DFT results

crystal, symmetry, system, functional, remark, result
amorphous HfO2 with 6.7 OH/nm², -, "reaction [C4H12NSi]* + Ru(tmm)(CO)3 → [C4H12NSi]Ru(tmm)(CO)2* + CO (Ru(tmm)(CO)3 = tricarbonyl(trimethylenemethane)ruthenium) at a full inhibitor layer of bis(dimethylamino)dimethylsilane (bound by SiMe2(NMe2)2 + H* → SiC4H12N* + C2H7N; 1.7 per nm²), 1.19 nm² cell, gas at 10 Pa", transition-state theory on r2SCAN+rVV10, not checked against measurements; an unconfirmed saddle; one patch of a glass that a learned potential made; with estimated vibrations, "log10(r_net / s⁻¹) per site at 150 °C, competing reactions neglected -19.8; log10(r_net / s⁻¹) per site at 250 °C, competing reactions neglected -16.1; log10(r_net / s⁻¹) per site at 350 °C, competing reactions neglected -13.6"
molybdenum disilicide, -, "step along [1-10] on the (110) surface, C11b structure, unreconstructed, one layer high, from the vicinal (1 1 -1) surface with terraces 7.8 Å wide, third lowest-energy edge termination in PBEsol at midway chemical potentials, whose least coordinated atom is Mo with 5 neighbours, with 1 fewer Si atom per period than the crystal and its terraces would have", r2SCAN+rVV10 on rescaled PBEsol geometries, "run without spin, though a magnetic state lies lower; such dipoles came out smaller than the few measured ones", step dipole moment per repeat unit (positive when it reduces the work function) 0.514 D
Al(CH3)2F(ads) → Al(CH3)2(ads) + F(ads) on Al-terminated Al3Ti(110), -, -, r2SCAN+rVV10//rev-vdW-DF2, the same calculation in rev-vdW-DF2 missed its lab check; further bonds break past the saddle, "transition-state energy relative to the adsorbed reactant 0.73 eV; transition-state level on the energy profile, with the gas-phase reactant as zero -0.82 eV"
aqueous cleavage of the Ga-N bond of Ga(OH)2(H2O)-NHGa(OH)2(H2O) (a cluster model of GaN) by NH2OH (by its O), -, "3 further explicit waters, etchant at 1 mol/L, a path on which the metal first binds the new group", ωB97M-V/SMD//B3LYP-D4, "this method missed its lab check; includes the metal's uptake of water; the metal may hold too few waters; forms with a further bridge, which can be much lower, were left out", "electronic energy change on forming the reactant complex from the isolated reactants -89.2 kJ mol⁻¹; relative electronic energy of TS1 (Ga–O bond forming, separated reactants = 0) -52.0 kJ mol⁻¹; relative electronic energy of the intermediate with the bond uncleaved and a new ligand other than water at the metal center (separated reactants = 0) -90.2 kJ mol⁻¹; ΔE_elec of the Ga–N bond-breaking transition state TS2 vs. separated reactants -28.2 kJ mol⁻¹; Eel(product complex) − Eel(separated reactants) -97.3 kJ mol⁻¹"
amorphous phase of In-Ga-Zn-O with 10:1:1 cation stoichiometry, -, "In atom (bonded to 6 O at 2.06 to 2.43 Å), defect-free, quenched sample 1", r²SCAN, "such values missed their lab check, which had only other elements; a learned potential made the glass", ¹¹⁵In quadrupolar coupling constant C_Q -194 MHz; ηQ 0.73
hcp Ru (10-11)[1-210] symmetrical tilt grain boundary containing Sn, -, "substituting for Ru, 2.53 solute atoms per nm²", LAK + Landauer transport, the same calculation in r2SCAN missed its lab check on pure metals' clean boundaries; may not be converged, solute contribution to the specific grain boundary resistance 0.32 fΩ m²; ASR (area-specific resistance) 0.608 fΩ m²; mean electron reflection probability 49.8 %; ballistic Landauer conductance per unit area 0.8182 ×10¹⁵ S/m²
amorphous WO3 with 4.1 OH per nm² (a model of tungsten's native oxide), -, "reaction O-H* + RuO4 → O-RuO3(OH)*, 1.46 nm² cell", r2SCAN+rVV10, not checked against measurements; one patch of a glass that a learned potential made; the product isn't quite the equation's, "final-state energy with products adsorbed, relative to reactants at infinite separation 0.26 eV"
"a 3-atom Ru cluster on bare WC(0001), ending in W", -, lowest flat-lying form, r2SCAN+rVV10, -, "d_min(Ru-Ru) in the cluster 2.63 Å; closest contact with a surface W atom 2.50 Å; Q_Bader of the cluster -1.34 e; net Hirshfeld spin moment of the cluster 0.0 μB; adhesion energy of the cluster to the support, without cluster relaxation energy (positive = attractive) 12.94 eV"
SiCl2F2 adsorbed on Si-terminated CoSi2(111), -, -, rev-vdW-DF2, this method missed its lab check, "adsorption energy ΔE_ads (exothermic negative) -0.32 eV; reaction energy of formation from gaseous HF, SiH4, HCl and H2 -4.45 eV"
amorphous Al2O3 with 7.2 OH per nm², -, "inhibitor layer of acetic acid (bound by AcOH + OH* → C2H3O2* + H2O), 1.11 nm² cell", rev-vdW-DF2//r2SCAN+rVV10, r2SCAN+rVV10 missed its lab check on layers' densities and losses; one patch of a glass that a learned potential made; the slab has a lower form, mean reaction energy of the molecules added between 0 and 0.9 per nm² -0.65 eV; mean reaction energy of the molecules added between 0.9 and 1.8 per nm² -0.70 eV; mean reaction energy of the molecules added between 1.8 and 2.7 per nm² -0.81 eV; mean reaction energy of the molecules added between 2.7 and 3.6 per nm² -0.17 eV; mean reaction energy of the molecules added between 3.6 and 4.5 per nm² 0.51 eV
InGaZnO4 quenched into the amorphous state at 270 K ps⁻¹, -, "O atom (bonded to 3 Ga; 3.06 Å from the defect) at an O vacancy holding one H (charge -1; as H on metal; the missing O was bonded to 2 In and 1 Ga; nearest metals Ga at 1.6 Å, In at 2.1 Å, In at 2.7 Å, Ga at 3.5 Å and Ga at 3.6 Å)", HSE06 on r2SCAN geometries, "such values missed their lab check; a learned potential made the glass; it may ionize in a larger cell; metals trap two of the electrons, and in HSE06 such forms are almost never as stable as charge +1", ¹⁷O quadrupolar coupling constant C_Q 7.10 MHz
W, Im-3m, slip by [001] on (100), r²SCAN, not checked against measurements, "unstable stacking fault energy γ_usf with relaxation only normal to the slip plane 4007 mJ/m²; u_max/u_slip on the γ-line, with relaxation only perpendicular to the slip plane 0.5; ideal shear strength (atoms relaxed only normal to the slip plane) 40.41 GPa"